With RPBE on rescaled r²SCAN geometries, we obtain for the bound Ar–vacancy pair, with the vacancy on the Zr site, in ZrSi₂ in Cmcm (10 Si neighboring Ar, counting the cost of forming the Zr vacancy, chemical potentials from gas-phase Ar and elemental Zr) (remark: not checked against measurements) a solution energy (without zero-point energy) of 8.40 eV and a solution energy (with zero-point energy from r2SCAN) of 8.45 eV.

With hybrid DFT (HSE06), we obtain for Li in an interstitial position neighboring a La dopant on a Hf site (Liᵢ–La_Hf) in monoclinic HfO₂ in P2₁/c (charge +2, spin 1, about C1 symmetry, nucleus: O with 1 O at 2.10 Å and 4 Hf at 2.17 to 2.49 Å, 4.81 Å from the atom with the most spin) a principal ¹⁷O hyperfine value (smallest in size) of 2.14 MHz, a principal ¹⁷O hyperfine value (middle in size) of 2.58 MHz, a principal ¹⁷O hyperfine value (largest in size) of -112 MHz and a core-polarization part of the isotropic ¹⁷O hyperfine coupling of 32.7 MHz.

With r²SCAN+rVV10, we obtain for the reaction O-SiHCl2* + NH3 → O-SiCl2(NH2)* + H2 (co-reactant's ligand exchange; following O-H* + SiHCl3 → O-SiHCl2* + HCl; the grafted Si is bonded to one O of the surface) on α-cristobalite SiO₂(101) with a single-silanol surface concentration of 4.9 × 10¹⁴ cm⁻² (in-plane supercell area of 1.63 nm²) a lower bound on the transition state's imaginary frequency of 733 cm-1.

With r²SCAN+rVV10//rev-vdW-DF2, we obtain for the reaction Ru(C6H6)(chd)(g) + Al(C2H5)3(g) → RuAl(s) + 2 C6H6(g) + 3 C2H4(g) + 5/2 H2(g) (chd: 1,3-cyclohexadiene) (remark: this method missed its lab check, putting depositions too far uphill) an electronic reaction energy of 0.69 eV, a reaction free energy with each gas at 1 bar (200 °C) of -3.37 eV, a reaction free energy with each gas at 1 bar (300 °C) of -4.08 eV and a reaction free energy with each gas at 1 bar (400 °C) of -4.78 eV.

With DFT (r2SCAN), we obtain for an O atom (neighbours Ga at 1.83 Å (which has 4 O), Ga at 1.87 Å (4 O), Zn at 2.07 Å (4 O)) in amorphous ternary oxide containing gallium and zinc in a mole ratio of 1 to 1 (defect-free, melt-quenched sample 6) (remark: not checked against measurements; a learned potential made the glass) an initial-state O 1s binding-energy shift (relative to its element's mean in the defect-free film) of 0.34 eV.

With r²SCAN ΔSCF on r²SCAN+rVV10 geometries, we obtain for an N atom (in C10H24N3W; bonded to C and W, and to 2 Mo of the surface) of reacted W(NtBu)2(NMe2)2 (split into C10H24N3W (on Mo) and C2H6N (on Mo)) on bare Mo(110) surface (adsorbed at a surface density of 0.65 × 10¹⁴ per cm²) (remark: not checked against measurements; other products may be lower) a core-level N 1s binding-energy shift (relative to N bonded to C and W in gaseous W(NtBu)2(NMe2)2, after adding the adsorbate-free surface's work function) of 0.21 eV, an initial-state part of the N 1s shift (relative to N bonded to C and W in gaseous W(NtBu)2(NMe2)2, after adding the adsorbate-free surface's work function) of 2.32 eV and a final-state (screening) part of the N 1s shift (relative to N bonded to C and W in gaseous W(NtBu)2(NMe2)2, after adding the adsorbate-free surface's work function) of -2.11 eV.

With DD-r²SCAN, we obtain for P on Si's site next to a vacancy of N in β-Si3N4 in P63/m (on the N site with 3 Si neighbours at a mean 1.74 Å, net spin 0 μB at charge 0 and 1 μB at charge -1) (remark: one charge is never the lowest (negative U); such values missed their lab check) an emission width at 0 K (electron capture at charge 0) of 0.59 eV and an emission width at 0 K (hole capture at charge -1) of 0.65 eV.

Calculations on a shorted capacitor of polar (Pca21) ZrO2 (001) between Ti-ended TiN(111) electrodes (8 cation planes thick, rock-salt TiN strained to fit the film, abrupt single-domain model, polarization counted from cubic fluorite, with 1/2 F added for each outermost cation at its top interface, polarized away from the top interface) with r²SCAN+rVV10 (remark: the same calculation in HSE06 missed its lab check; a band edge is near the Fermi level in r2SCAN+rVV10, so carriers may spill into the film; electrons in the film probably pin an interface's barrier) yield an electron barrier (interface that the polarization points away from) of 0.75 eV, an electron barrier (interface that the polarization points toward) of 0.25 eV, a hole barrier (interface that the polarization points away from) of 3.68 eV and a hole barrier (interface that the polarization points toward) of 4.19 eV.

Calculations on the reactant complex of the gas-phase protolysis MoHCp2I + HI → MoCp2I2 + H2 (spin multiplicity 1) with r²SCAN-D4//ωB97X-D3(BJ) (remark: not checked against measurements) yield an enthalpy at 298 K relative to the separated reactants of -23.3 kJ/mol.

With hybrid DFT (HSE06), we obtain for Fe on La's site in hexagonal La2O3 in P-3m1 (net spin 6 μB at charge +3 and 7 μB at charge +2, in a metastable form at charge +3) (remark: the same atoms are lower as another defect; may be a broken-symmetry spin state; such energies were too low in their lab check) a vertical emission energy if radiative (electron capture at charge +3) of 3.70 eV.

Calculations on the first intermediate in the aqueous cleavage of the Si-N bond of Si(OH)F2-NHSiH3 (a cluster model of silicon nitride) by F⁻ with NH4⁺ (3 further explicit waters, etchant at 1 mol/L, its parts already together, associative path; at this point: adduct) with B3LYP-D4/C-PCM yield a Si-N distance (bond to the leaving group) of 1.734 Å.

Calculations on a hydroxyl's O at interstitial H (charge -1; with two electrons trapped on metals) in a-InGaZnO₄ obtained at a quenching rate of 3 K ps⁻¹ with HSE06 ΔSCF on r²SCAN geometries (remark: a learned potential made the glass; some sites may ionize in a larger cell; some sites aren't minima in HSE06; most sites include a lasting rearrangement of the glass; most sites are probably less stable than at charge +1) yield a scatter (1σ) of the core-level O 1s binding-energy shift (over 33 sites) of 0.57 eV.

Calculations on Au on Si's site next to interstitial Fe in diamond cubic Si in Fd-3m (charge +1, spin 1, about Cs symmetry, nucleus: Si with 4 Si at 2.35 to 2.36 Å, 4.94 Å from the atom with the most spin) with hybrid DFT (HSE06) (remark: may be spin-contaminated) yield a net spin on the atom (in its Voronoi cell) of -0.029 electrons, a net s spin on the atom (in its PAW sphere) of -0.003 electrons and a net p spin on the atom (in its PAW sphere) of -0.013 electrons.

With DFT (r2SCAN), we obtain for an O atom (bonded to 4 In; 2.81 Å from the defect) at interstitial H (charge +1; as a hydroxyl; nearest metals In at 2.5 Å, In at 2.6 Å, Ga at 2.6 Å, In at 3.0 Å and In at 3.3 Å) in amorphous In-Ga oxide (In:Ga = 2:1) (remark: not checked against measurements; a learned potential made the glass; without the cell's charged background, about 0.2 eV higher per unit of positive charge; with the core hole its sign may differ) an initial-state O 1s binding-energy shift (relative to its element's mean in the defect-free film) of 0.01 eV and an initial-state O 1s binding-energy shift (relative to the same atom without the defect) of -0.04 eV.

Calculations on an Al atom (in C2H6Al; bonded to 2 C, and to 2 O of the surface) of the adsorbed product of the step O-H* + AlMe3 → O-AlMe2* + CH4 on Ge(100)-(2×1) with every dimer capped by one OH and one H, the OH groups aligned on one side of the row (adsorbed at a surface density of 0.78 × 10¹⁴ per cm²) with HSE06 ΔSCF on r²SCAN+rVV10 geometries (remark: not checked against measurements; the product may have lower forms) yield a core-level Al 2p3/2 binding-energy shift (relative to Al bonded to 3 C in gaseous AlMe3) of -2.04 eV.

Calculations on the reaction Ni(Me-amd)2* → Ni(Me-amd)* + Me-amd* on Al/Ni-terminated NiAl(110) precovered with 21.9 Ni per nm² (1.64 nm² cell, Me-amd: N,N'-dimethylacetamidinate) with rev-vdW-DF2 (remark: this method missed its lab check on clean surfaces' barriers; DFT didn't follow the whole path) yield an energy of the transition state relative to the gas-phase reactant of -4.10 eV.

With r²SCAN+rVV10//rev-vdW-DF2, we obtain for the reaction SiH3Cl* → SiH3* + Cl* on Si-terminated NbSi2(10-12) precovered with 7.8 CH3O per nm² (1.53 nm² cell) (remark: the same calculation in rev-vdW-DF2 missed its lab check on clean surfaces' barriers; the saddle has no imaginary mode on a rigid slab; the surface itself rearranges; the layer rearranges into a higher form than its reference, and a lower one may exist; the barrier may be too low, as DFT didn't follow the whole path) an energy of the transition state relative to the gas-phase reactant of 1.63 eV.

With PBEsol on HSE06 geometries, we obtain for a native C interstitial neighboring a substitutional Ge impurity (Cᵢ–Ge_C) in cubic diamond (C) (charge +1, spin 1/2, about C1 symmetry, nucleus: C with 4 C at 1.52 to 1.56 Å, 2.28 Å from the atom with the most spin) an isotropic ¹³C hyperfine coupling a of 14.8 MHz, an axial ¹³C hyperfine coupling b (A∥ = a + 2b) of 1.78 MHz and a net spin on the atom (in its Voronoi cell) of 0.012 electrons.

Calculations on interstitial Au in 4H-SiC in P63mc (4H polytype, charge 0, spin 1/2, about C1 symmetry, nucleus: Si with 4 C at 1.85 to 1.91 Å and 1 Si at 2.45 Å, 2.45 Å from the atom with the most spin) with DD-PBE0 on HSE06 geometries (remark: this charge is never the stable one) yield a net spin on the atom (in its Voronoi cell) of 0.036 electrons.

Calculations on an extra W atom in organosilicate low-k glass (SiCOH) with one methyl group bonded to each Si (0 charge state, average over supercells) with DFT (r2SCAN) (remark: not checked against measurements; the glass is a bond-switching model; a saddle is unconfirmed; a lower path may be missing; an electronic state is unsure) yield a barrier to migrate 10 Å from its lowest site of 4.52 eV.

With r²SCAN+rVV10//rev-vdW-DF2, we obtain for the reaction chd* → cyclo[CH2CHCHCHCHCH]* + H* on Rh(111) precovered with 1.9 (EtCp) per nm² (1.57 nm² cell, chd: 1,3-cyclohexadiene) (remark: the same calculation in rev-vdW-DF2 missed its lab check on clean surfaces' barriers; the slab's lower magnetic state isn't used) an activation barrier from the adsorbed reactant of 0.30 eV.

Calculations on a vacancy on the La sublattice neighboring a Si dopant on an Al site (VLa–SiAl) in rhombohedral LaAlO₃ (charge -2, atom: Si with 6 O at 1.79 to 1.85 Å, part of the defect) with HSE06 ΔSCF on r²SCAN geometries (remark: such values missed their lab check; the frozen core may make Si's shifts 10 to 20% too large) yield a core-level Si 2p binding-energy shift (relative to Si on Al's site at charge +1) of -0.31 eV.

Calculations on an O atom (neighbours Ga at 1.85 Å (which has 4 O), Zn at 2.07 Å (5 O), Zn at 2.09 Å (4 O), Zn at 2.31 Å (5 O)) in amorphous ternary oxide containing gallium and zinc in a mole ratio of 1 to 2 (sample 3, generated by quenching, no defect introduced, smeared by 1 eV, energy axis anchored to the peak position measured for ZnO) with LAK with a full core hole on r²SCAN geometries (remark: such values missed their lab check; a learned potential made the glass) yield an onset of the O K-edge absorption (where the cross-section reaches 0.25 Mb) of 531.80 eV, a centroid of the O K-edge absorption (over 528 to 548 eV) of 538.15 eV, a peak energy of the O K-edge absorption (1st of 3 peaks) of 533.4 eV, a peak energy of the O K-edge absorption (2nd of 3 peaks) of 535.6 eV and a peak energy of the O K-edge absorption (3rd of 3 peaks) of 541.4 eV.

With ωB97M-V//ωB97X-D3(BJ), we obtain for gaseous TaCl2(OiPr)2 (name: dichlorodiisopropoxotantalum) (remark: not checked against measurements) an adiabatic ionization energy of 5.56 eV.

With HSE06 on r²SCAN geometries, we obtain for an O atom (bonded to 3 In and 1 Zn; 2.47 Å from the defect) at interstitial H (charge -1; as H on metal; nearest metals Zn at 1.7 Å, In at 1.9 Å, In at 2.2 Å, In at 2.8 Å and In at 3.2 Å) in amorphous 3:1:2 indium-gallium-zinc oxide (remark: such values missed their lab check; a learned potential made the glass; usually not the lowest form at this charge; the sign means little, as η is near 1) a quadrupole coupling C_Q of ¹⁷O of -2.30 MHz.

Calculations on an O atom (bonded to 1 In, 1 Ga and 2 Zn; 2.95 Å from the defect) at an O vacancy holding two H (charge 0; as two H on metals; the missing O was bonded to 3 In and 1 Zn; nearest metals In at 2.0 Å, Zn at 2.1 Å, In at 2.2 Å, In at 2.3 Å and Zn at 3.6 Å) in amorphous 2:1:2 indium-gallium-zinc oxide with HSE06 on r²SCAN geometries (remark: such values missed their lab check; a learned potential made the glass) yield a quadrupole coupling C_Q of ¹⁷O of -2.68 MHz.

Calculations on a W dopant on a Ge site (WGe) in tetragonal GeO₂ (net spin moment: 1 μB for charge +1, 2 μB for charge 0) with DFT (r2SCAN) (remark: one charge would lose its carrier to a band; such barriers missed their lab check, and real ones can be far lower) yield a classical capture barrier from the configuration-coordinate curves (electron capture at charge +1) of 0.25 eV and a classical capture barrier from the configuration-coordinate curves (hole capture at charge 0) of 1.06 eV.

With PBE0-D3(BJ)//ωB97X-D3(BJ), we obtain for the gas-phase dissociative ionization e⁻ + TiH(iPr)3 → Ti(iPr)3⁺ (rearranged) + H + 2 e⁻ (remark: not checked against measurements) a thermochemical threshold energy at 0 K of 7.87 eV.

With DFT (r2SCAN), we obtain for vacancy-assisted Hf migration in Al₃Sc in Pm3̄m (starting from an Hf_Al–V_Al pair, whose minimum-energy arrangement puts Hf on the Sc sublattice) a Bader charge of Hf (in the lowest state) of 0.68 e, a magnetic moment of Hf (in the lowest state) of 0 μB, a relaxation volume (in the lowest state) of 9.0 Å³, a shortest Hf-Al distance (in the lowest state) of 2.80 Å and a shortest Hf-Sc distance (in the lowest state) of 2.97 Å.

With LAK with a full core hole on r²SCAN geometries, we obtain for an O atom (neighbours Ga at 1.87 Å (which has 4 O), In at 2.08 Å (5 O), In at 2.11 Å (5 O)) in amorphous ternary oxide containing indium and gallium in a mole ratio of 1 to 2 (sample 8, generated by quenching, no defect introduced, smeared by 1 eV, energy axis anchored to the peak position measured for ZnO) (remark: not checked against measurements; a learned potential made the glass) a peak cross-section of the O K-edge absorption (1st of 5 peaks) of 0.92 Mb, a peak cross-section of the O K-edge absorption (2nd of 5 peaks) of 1.02 Mb, a peak cross-section of the O K-edge absorption (3rd of 5 peaks) of 0.78 Mb, a peak cross-section of the O K-edge absorption (4th of 5 peaks) of 0.60 Mb and a peak cross-section of the O K-edge absorption (5th of 5 peaks) of 0.35 Mb.

Calculations on the reaction Cu(P(CH3)3)(Cp)* + O* → Cu(cyclo[CCHCHCHCH])(P(CH3)3)* + OH* on Cu(111) with rev-vdW-DF2 (remark: this method missed its lab check) yield an activation barrier from the separately adsorbed reactants of 0.77 eV.

Calculations on AlI3 adsorbed on Al-terminated θ-CuAl2(001) precovered with 2.2 Me-amd per nm² (1.83 nm² cell, Me-amd: N,N'-dimethylacetamidinate) with r²SCAN+rVV10//rev-vdW-DF2 (remark: the same calculation in rev-vdW-DF2 missed its lab check on clean surfaces; the layer rearranges into a higher form than its reference, and a lower one may exist; the layer has a lower arrangement that the search missed) yield an adsorption energy (negative if bound) of -2.58 eV.